Relaxed structures from a DFT study of CF4 adsorbed on fluorinated bixbyite Y2O3(111), with 3.1 bridging F per nm²

They can include metastable forms and reference structures, such as a clean host or a free molecule. Learned potentials proposed many of the starting structures, and made any amorphous part.

A slab (CF16O66Y48), relaxed in r2SCAN+rVV10 with the first 43 atoms held:
131
Lattice="14.9658 0 0 -7.4829 12.9608 0 0 0 26" pbc="T T F"
F 4.047 0.017 5.001
F 12.923 3.493 5
F 5.474 9.456 5.006
F 0.049 6.609 5.212
F -1.782 9.61 5.212
F 1.732 9.696 5.212
O 3.622 6.319 5.573
O -3.82 6.661 5.574
O 0.197 12.935 5.573
O 10.936 0.109 5.799
O 9.258 3.16 5.781
O 2.113 3.43 5.799
O 5.593 3.358 5.781
O 7.597 6.435 5.781
O 9.4 9.412 5.8
Y -1.974 5.538 6.064
Y 3.67 8.479 6.064
Y -1.698 11.896 6.064
Y 3.773 2.04 6.223
Y 7.346 2.067 6.154
Y 11.31 2.242 6.223
Y 9.499 5.325 6.154
Y 5.602 5.561 6.154
Y 7.366 8.671 6.223
Y 0 8.637 6.348
Y 1.764 5.469 6.401
Y -3.626 8.694 6.401
Y 1.86 11.75 6.401
Y 0.272 2.369 6.498
Y -5.563 11.536 6.499
Y 5.291 12.004 6.497
O 1.866 0.789 6.745
O 13.347 1.215 6.743
O 7.237 10.947 6.746
O 5.519 0.789 7.097
O 11.52 4.381 7.097
O -0.263 4.499 7.071
O 5.409 7.783 7.095
O 3.713 10.479 7.072
O -3.451 10.934 7.072
O -1.658 7.551 7.281
O 1.77 7.746 7.28
O -0.112 10.617 7.281
O 7.582 2.317 8.3
O 5.7 5.232 8.299
O 9.166 5.404 8.299
O 11.04 1.947 8.461
O 3.652 2.422 8.461
O 7.756 8.584 8.46
O 2.037 5.149 8.616
O -4.041 8.618 8.617
O 2.003 12.147 8.617
O 0.25 2.142 8.719
O -5.749 11.668 8.72
O 5.499 12.101 8.719
Y 2.118 0.932 9.097
Y 13.098 1.363 9.096
Y 7.233 10.657 9.097
Y 5.635 1.333 9.188
Y 10.991 4.21 9.187
Y 5.821 7.41 9.187
Y 0.004 4.322 9.299
Y 7.483 4.318 9.346
Y -3.739 10.791 9.3
Y 3.734 10.799 9.3
Y 9.148 1.226 9.455
Y 3.973 4.421 9.454
Y 1.872 7.276 9.508
Y 9.327 7.305 9.454
Y -2.116 7.697 9.509
Y 0.243 10.941 9.509
O -0.243 6.488 9.879
O 1.982 9.502 9.879
O -1.74 9.922 9.879
O 4.029 0.01 9.996
O 12.94 3.48 9.995
O 5.479 9.462 9.996
O 7.212 0.059 10.172
O 11.306 6.213 10.171
O 3.93 6.681 10.17
O 5.791 3.222 10.374
O 9.277 3.401 10.374
O 7.379 6.33 10.374
O 13.191 0.877 11.33
O 1.649 1.094 11.33
O 7.608 10.981 11.33
O 9.561 0.855 11.544
O 0.273 4.142 11.526
O 3.445 4.249 11.544
O 9.442 7.849 11.544
O -4.03 10.648 11.527
O 3.755 11.122 11.527
O 1.629 7.431 11.835
O -1.86 7.83 11.836
O 0.231 10.652 11.836
Y -0.251 6.262 12.111
Y 2.182 9.607 12.111
Y -1.931 10.043 12.111
Y -1.758 3.162 12.202
Y 5.62 9.854 12.202
Y -3.863 12.897 12.202
Y 7.482 12.958 12.257
Y 3.648 6.395 12.4
Y -3.767 6.599 12.4
Y 0.118 12.918 12.401
Y 9.365 3.067 12.524
Y 5.459 3.313 12.524
Y 7.624 6.573 12.523
Y 11.306 0.152 12.55
Y 1.963 3.089 12.55
Y 9.177 9.712 12.55
O -2.098 5.204 12.812
O 4.022 8.537 12.813
O -1.925 12.171 12.813
O 7.365 2.192 12.889
O 9.382 5.279 12.889
O 5.701 5.482 12.889
O 3.807 1.963 13.061
O 11.359 2.312 13.061
O 7.281 8.678 13.061
F -0.054 2.03 13.402
F 5.749 11.895 13.402
F -5.696 11.988 13.402
F 1.983 5.173 13.602
F -3.994 8.652 13.602
F 2.009 12.089 13.603
F -0.196 7.402 14.65
F -0.972 9.426 14.65
F 1.169 9.086 14.651
C 0 8.638 15.103
F -0.001 8.637 16.407

A slab (CF16O66Y48), relaxed in r2SCAN+rVV10 with the first 43 atoms held:
131
Lattice="14.9658 0 0 -7.4829 12.9608 0 0 0 26" pbc="T T F"
F 4.047 0.017 5.001
F 12.923 3.493 5
F 5.474 9.456 5.006
F 0.049 6.609 5.212
F -1.782 9.61 5.212
F 1.732 9.696 5.212
O 3.622 6.319 5.573
O -3.82 6.661 5.574
O 0.197 12.935 5.573
O 10.936 0.109 5.799
O 9.258 3.16 5.781
O 2.113 3.43 5.799
O 5.593 3.358 5.781
O 7.597 6.435 5.781
O 9.4 9.412 5.8
Y -1.974 5.538 6.064
Y 3.67 8.479 6.064
Y -1.698 11.896 6.064
Y 3.773 2.04 6.223
Y 7.346 2.067 6.154
Y 11.31 2.242 6.223
Y 9.499 5.325 6.154
Y 5.602 5.561 6.154
Y 7.366 8.671 6.223
Y 0 8.637 6.348
Y 1.764 5.469 6.401
Y -3.626 8.694 6.401
Y 1.86 11.75 6.401
Y 0.272 2.369 6.498
Y -5.563 11.536 6.499
Y 5.291 12.004 6.497
O 1.866 0.789 6.745
O 13.347 1.215 6.743
O 7.237 10.947 6.746
O 5.519 0.789 7.097
O 11.52 4.381 7.097
O -0.263 4.499 7.071
O 5.409 7.783 7.095
O 3.713 10.479 7.072
O -3.451 10.934 7.072
O -1.658 7.551 7.281
O 1.77 7.746 7.28
O -0.112 10.617 7.281
O 7.584 2.313 8.299
O 5.704 5.232 8.296
O 9.166 5.402 8.297
O 11.043 1.947 8.46
O 3.653 2.419 8.458
O 7.754 8.585 8.458
O 2.036 5.146 8.615
O -4.045 8.621 8.613
O 2.003 12.143 8.618
O 0.251 2.144 8.72
O -5.751 11.669 8.719
O 5.497 12.101 8.719
Y 2.119 0.932 9.099
Y 13.098 1.363 9.098
Y 7.232 10.657 9.098
Y 5.638 1.33 9.188
Y 10.993 4.211 9.188
Y 5.819 7.408 9.187
Y 0.008 4.321 9.305
Y 7.484 4.316 9.346
Y -3.743 10.795 9.299
Y 3.736 10.797 9.301
Y 3.976 4.418 9.448
Y 9.322 7.305 9.45
Y 9.15 1.225 9.455
Y 1.874 7.266 9.511
Y -2.127 7.701 9.5
Y 0.246 10.939 9.51
O -0.252 6.495 9.867
O 1.983 9.492 9.885
O -1.74 9.927 9.877
O 4.03 0.008 9.994
O 12.946 3.482 9.996
O 5.478 9.461 9.995
O 7.215 0.053 10.172
O 11.3 6.216 10.164
O 3.928 6.678 10.168
O 5.796 3.218 10.37
O 9.28 3.4 10.373
O 7.378 6.329 10.369
O 13.191 0.878 11.328
O 1.651 1.091 11.329
O 7.605 10.98 11.329
O 9.564 0.855 11.542
O 0.28 4.165 11.547
O 3.447 4.238 11.526
O 9.433 7.851 11.537
O -4.032 10.646 11.525
O 3.749 11.117 11.529
O -1.881 7.84 11.832
O 0.234 10.641 11.845
O 1.621 7.407 11.855
Y -0.289 6.283 12.095
Y 2.184 9.591 12.109
Y -1.934 10.05 12.104
Y -1.754 3.163 12.203
Y 5.618 9.852 12.203
Y -3.866 12.896 12.201
Y -7.483 12.958 12.256
Y 3.658 6.377 12.411
Y -3.787 6.603 12.397
Y 0.123 12.918 12.405
Y 9.368 3.067 12.524
Y 5.464 3.305 12.521
Y 7.619 6.573 12.52
Y 11.307 0.152 12.552
Y 1.978 3.089 12.56
Y 9.172 9.711 12.551
O -2.126 5.204 12.795
O 4.022 8.528 12.806
O -1.922 12.171 12.806
O 7.37 2.188 12.885
O 9.374 5.279 12.885
O 5.706 5.473 12.88
O 3.816 1.956 13.056
O 11.364 2.311 13.062
O 7.277 8.678 13.06
F -0.052 2.027 13.397
F 5.747 11.893 13.398
F -5.696 11.987 13.399
F -4.015 8.646 13.602
F 2.011 12.104 13.604
F 2.151 5.097 13.682
F -0.175 6.578 14.721
F -0.307 4.448 15.154
C -0.484 5.65 15.659
F -1.736 5.821 16.018
F 0.316 5.832 16.687

A slab (CF16O66Y48), relaxed in r2SCAN+rVV10 with the first 43 atoms held:
131
Lattice="14.9658 0 0 -7.4829 12.9608 0 0 0 26" pbc="T T F"
F 4.047 0.017 5.001
F 12.923 3.493 5
F 5.474 9.456 5.006
F 0.049 6.609 5.212
F -1.782 9.61 5.212
F 1.732 9.696 5.212
O 3.622 6.319 5.573
O -3.82 6.661 5.574
O 0.197 12.935 5.573
O 10.936 0.109 5.799
O 9.258 3.16 5.781
O 2.113 3.43 5.799
O 5.593 3.358 5.781
O 7.597 6.435 5.781
O 9.4 9.412 5.8
Y -1.974 5.538 6.064
Y 3.67 8.479 6.064
Y -1.698 11.896 6.064
Y 3.773 2.04 6.223
Y 7.346 2.067 6.154
Y 11.31 2.242 6.223
Y 9.499 5.325 6.154
Y 5.602 5.561 6.154
Y 7.366 8.671 6.223
Y 0 8.637 6.348
Y 1.764 5.469 6.401
Y -3.626 8.694 6.401
Y 1.86 11.75 6.401
Y 0.272 2.369 6.498
Y -5.563 11.536 6.499
Y 5.291 12.004 6.497
O 1.866 0.789 6.745
O 13.347 1.215 6.743
O 7.237 10.947 6.746
O 5.519 0.789 7.097
O 11.52 4.381 7.097
O -0.263 4.499 7.071
O 5.409 7.783 7.095
O 3.713 10.479 7.072
O -3.451 10.934 7.072
O -1.658 7.551 7.281
O 1.77 7.746 7.28
O -0.112 10.617 7.281
O 7.58 2.321 8.297
O 5.701 5.234 8.298
O 9.167 5.408 8.299
O 11.042 1.95 8.458
O 3.651 2.42 8.459
O 7.755 8.586 8.461
O 2.036 5.144 8.613
O -4.038 8.621 8.618
O 2.004 12.147 8.616
O 0.25 2.14 8.718
O -5.749 11.667 8.72
O 5.497 12.101 8.72
Y 2.118 0.931 9.098
Y 13.096 1.363 9.098
Y 7.232 10.658 9.099
Y 5.638 1.332 9.188
Y 10.992 4.213 9.188
Y 5.82 7.412 9.188
Y 0.003 4.317 9.298
Y 7.483 4.32 9.346
Y -3.739 10.794 9.302
Y 3.732 10.803 9.304
Y 9.148 1.23 9.448
Y 3.975 4.417 9.45
Y 1.873 7.266 9.5
Y 9.327 7.308 9.455
Y -2.116 7.7 9.51
Y 0.248 10.946 9.51
O -0.247 6.485 9.878
O 1.979 9.493 9.867
O -1.733 9.927 9.886
O 4.03 0.009 9.996
O 12.941 3.481 9.993
O 5.474 9.466 9.997
O 7.215 0.06 10.169
O 11.309 6.218 10.172
O 3.929 6.675 10.165
O 5.792 3.222 10.37
O 9.278 3.407 10.37
O 7.378 6.334 10.373
O 13.193 0.88 11.329
O 1.65 1.091 11.33
O 7.605 10.981 11.33
O 9.568 0.863 11.528
O 0.275 4.141 11.524
O 3.446 4.24 11.538
O 9.44 7.851 11.543
O -4.024 10.646 11.528
O 3.733 11.117 11.547
O 1.63 7.41 11.831
O -1.852 7.837 11.845
O 0.251 10.657 11.854
Y -0.254 6.256 12.105
Y 2.181 9.569 12.095
Y -1.921 10.051 12.11
Y -1.756 3.161 12.2
Y 5.617 9.855 12.205
Y -3.862 12.896 12.203
Y 7.481 12.958 12.258
Y 3.654 6.378 12.397
Y -3.768 6.604 12.405
Y 0.126 12.935 12.41
Y 9.367 3.074 12.521
Y 5.46 3.309 12.521
Y 7.623 6.576 12.524
Y 11.297 0.164 12.56
Y 1.965 3.083 12.551
Y 9.177 9.713 12.552
O -2.099 5.206 12.806
O 4.033 8.515 12.797
O -1.919 12.176 12.806
O 7.368 2.201 12.881
O 9.383 5.285 12.886
O 5.703 5.476 12.886
O 3.808 1.96 13.061
O 11.361 2.322 13.056
O 7.279 8.681 13.064
F -0.053 2.03 13.401
F 5.747 11.897 13.402
F -5.696 11.987 13.4
F 1.993 5.16 13.601
F -4.003 8.65 13.602
F 1.99 12.26 13.676
F 1.82 9.495 14.71
F 3.733 10.417 15.195
C 2.774 9.646 15.661
F 3.244 8.46 15.973
F 2.213 10.205 16.711

A slab (CF16O66Y48), relaxed in r2SCAN+rVV10 with the first 43 atoms held:
131
Lattice="14.9658 0 0 -7.4829 12.9608 0 0 0 26" pbc="T T F"
F 4.047 0.017 5.001
F 12.923 3.493 5
F 5.474 9.456 5.006
F 0.049 6.609 5.212
F -1.782 9.61 5.212
F 1.732 9.696 5.212
O 3.622 6.319 5.573
O -3.82 6.661 5.574
O 0.197 12.935 5.573
O 10.936 0.109 5.799
O 9.258 3.16 5.781
O 2.113 3.43 5.799
O 5.593 3.358 5.781
O 7.597 6.435 5.781
O 9.4 9.412 5.8
Y -1.974 5.538 6.064
Y 3.67 8.479 6.064
Y -1.698 11.896 6.064
Y 3.773 2.04 6.223
Y 7.346 2.067 6.154
Y 11.31 2.242 6.223
Y 9.499 5.325 6.154
Y 5.602 5.561 6.154
Y 7.366 8.671 6.223
Y 0 8.637 6.348
Y 1.764 5.469 6.401
Y -3.626 8.694 6.401
Y 1.86 11.75 6.401
Y 0.272 2.369 6.498
Y -5.563 11.536 6.499
Y 5.291 12.004 6.497
O 1.866 0.789 6.745
O 13.347 1.215 6.743
O 7.237 10.947 6.746
O 5.519 0.789 7.097
O 11.52 4.381 7.097
O -0.263 4.499 7.071
O 5.409 7.783 7.095
O 3.713 10.479 7.072
O -3.451 10.934 7.072
O -1.658 7.551 7.281
O 1.77 7.746 7.28
O -0.112 10.617 7.281
O 7.582 2.316 8.3
O 5.699 5.233 8.299
O 9.166 5.405 8.299
O 11.04 1.946 8.461
O 3.65 2.422 8.462
O 7.758 8.584 8.461
O 2.038 5.151 8.616
O -4.04 8.617 8.616
O 2.001 12.146 8.617
O 0.25 2.142 8.718
O -5.75 11.669 8.719
O 5.499 12.101 8.717
Y 2.116 0.931 9.101
Y 13.099 1.362 9.097
Y 7.233 10.659 9.099
Y 5.634 1.335 9.188
Y 10.99 4.209 9.187
Y 5.823 7.41 9.187
Y 0.006 4.321 9.298
Y 7.483 4.318 9.346
Y -3.739 10.792 9.298
Y 3.736 10.799 9.298
Y 9.147 1.225 9.457
Y 3.972 4.423 9.457
Y 1.874 7.277 9.509
Y 9.329 7.305 9.456
Y -2.115 7.695 9.509
Y 0.241 10.94 9.509
O -0.24 6.489 9.88
O 1.981 9.504 9.882
O -1.741 9.92 9.881
O 4.029 0.011 9.993
O 12.94 3.48 9.989
O 5.48 9.462 9.994
O 7.21 0.057 10.173
O 11.309 6.212 10.172
O 3.929 6.684 10.172
O 5.791 3.224 10.372
O 9.277 3.4 10.374
O 7.38 6.331 10.373
O 13.193 0.873 11.33
O 1.645 1.09 11.338
O 7.607 10.987 11.333
O 9.557 0.852 11.547
O 0.277 4.142 11.518
O 3.443 4.254 11.546
O 9.446 7.847 11.546
O -4.032 10.648 11.517
O 3.758 11.123 11.519
O 1.627 7.438 11.842
O -1.852 7.827 11.839
O 0.224 10.645 11.84
Y -0.244 6.257 12.109
Y 2.183 9.618 12.111
Y -1.941 10.037 12.111
Y -1.762 3.165 12.195
Y 5.62 9.853 12.201
Y -3.862 12.898 12.2
Y 7.48 12.957 12.273
Y 3.647 6.399 12.404
Y -3.763 6.599 12.402
Y 0.115 12.914 12.403
Y 11.307 0.15 12.547
Y 9.364 3.066 12.524
Y 5.463 3.316 12.522
Y 7.626 6.573 12.524
Y 9.179 9.714 12.547
Y 1.965 3.088 12.553
O -2.094 5.206 12.809
O 4.019 8.542 12.811
O -1.926 12.165 12.812
O 7.365 2.189 12.888
O 9.384 5.279 12.887
O 5.7 5.487 12.887
O 3.817 1.964 13.046
O 11.359 2.31 13.057
O 7.283 8.679 13.057
F -0.075 2.056 13.382
F 5.738 11.888 13.4
F -5.68 11.979 13.398
F 1.966 5.174 13.592
F -3.973 8.672 13.582
F 2.016 12.059 13.582
F 0.037 0.139 15.414
F 1.794 1.414 15.36
C 0.741 1.047 16.084
F -0.015 2.098 16.332
F 1.159 0.517 17.219

A slab (F12O66Y48), relaxed in r2SCAN+rVV10 with the first 43 atoms held:
126
Lattice="14.9658 0 0 -7.4829 12.9608 0 0 0 26" pbc="T T F"
F 4.047 0.017 5.001
F 12.923 3.493 5
F 5.474 9.456 5.006
F 0.049 6.609 5.212
F -1.782 9.61 5.212
F 1.732 9.696 5.212
O 3.622 6.319 5.573
O -3.82 6.661 5.574
O 0.197 12.935 5.573
O 10.936 0.109 5.799
O 9.258 3.16 5.781
O 2.113 3.43 5.799
O 5.593 3.358 5.781
O 7.597 6.435 5.781
O 9.4 9.412 5.8
Y -1.974 5.538 6.064
Y 3.67 8.479 6.064
Y -1.698 11.896 6.064
Y 3.773 2.04 6.223
Y 7.346 2.067 6.154
Y 11.31 2.242 6.223
Y 9.499 5.325 6.154
Y 5.602 5.561 6.154
Y 7.366 8.671 6.223
Y 0 8.637 6.348
Y 1.764 5.469 6.401
Y -3.626 8.694 6.401
Y 1.86 11.75 6.401
Y 0.272 2.369 6.498
Y -5.563 11.536 6.499
Y 5.291 12.004 6.497
O 1.866 0.789 6.745
O 13.347 1.215 6.743
O 7.237 10.947 6.746
O 5.519 0.789 7.097
O 11.52 4.381 7.097
O -0.263 4.499 7.071
O 5.409 7.783 7.095
O 3.713 10.479 7.072
O -3.451 10.934 7.072
O -1.658 7.551 7.281
O 1.77 7.746 7.28
O -0.112 10.617 7.281
O 7.582 2.316 8.3
O 5.699 5.232 8.299
O 9.166 5.405 8.299
O 11.04 1.947 8.46
O 3.652 2.422 8.461
O 7.757 8.583 8.46
O 2.037 5.149 8.617
O -4.04 8.618 8.617
O 2.002 12.146 8.617
O 0.25 2.142 8.718
O -5.75 11.669 8.719
O 5.499 12.101 8.718
Y 2.118 0.932 9.098
Y 13.097 1.363 9.097
Y 7.233 10.657 9.098
Y 5.636 1.333 9.189
Y 10.991 4.21 9.188
Y 5.822 7.41 9.187
Y 0.004 4.32 9.299
Y 7.482 4.318 9.347
Y -3.741 10.793 9.3
Y 3.736 10.8 9.299
Y 9.147 1.226 9.456
Y 3.972 4.422 9.456
Y 1.873 7.276 9.509
Y 9.328 7.305 9.456
Y -2.117 7.696 9.51
Y 0.243 10.942 9.51
O -0.243 6.488 9.881
O 1.982 9.502 9.882
O -1.74 9.922 9.882
O 4.03 0.01 9.995
O 12.94 3.48 9.994
O 5.479 9.462 9.995
O 7.212 0.057 10.173
O 11.308 6.213 10.172
O 3.928 6.683 10.172
O 5.791 3.222 10.374
O 9.277 3.401 10.375
O 7.379 6.33 10.374
O 13.191 0.877 11.328
O 1.649 1.094 11.329
O 7.608 10.981 11.329
O 9.56 0.854 11.545
O 0.274 4.141 11.523
O 3.444 4.25 11.545
O 9.443 7.848 11.545
O -4.032 10.648 11.524
O 3.756 11.124 11.524
O 1.626 7.435 11.842
O -1.855 7.83 11.843
O 0.228 10.647 11.843
Y -0.249 6.258 12.11
Y 2.184 9.612 12.11
Y -1.936 10.042 12.11
Y -1.758 3.161 12.202
Y 5.621 9.854 12.202
Y -3.864 12.898 12.203
Y 7.483 12.958 12.257
Y 3.648 6.396 12.404
Y -3.766 6.599 12.405
Y 0.117 12.918 12.405
Y 9.364 3.067 12.525
Y 5.459 3.313 12.525
Y 7.624 6.572 12.525
Y 11.307 0.153 12.552
Y 1.964 3.088 12.552
Y 9.177 9.712 12.552
O -2.096 5.204 12.809
O 4.021 8.539 12.809
O -1.926 12.169 12.81
O 7.365 2.191 12.888
O 9.383 5.279 12.888
O 5.7 5.483 12.888
O 3.807 1.963 13.059
O 11.36 2.312 13.059
O 7.281 8.678 13.059
F -0.054 2.03 13.399
F 5.749 11.895 13.399
F -5.696 11.988 13.399
F 1.977 5.172 13.594
F -3.991 8.658 13.595
F 2.013 12.084 13.595
